Calculated properties

Be3WN4 in Pmn21 by r²SCAN → formation energy -0.98 eV per atom
HgF·H<sub>2</sub>O in Cmmm by r2SCAN+D4 → formation energy -1.10 eV per atom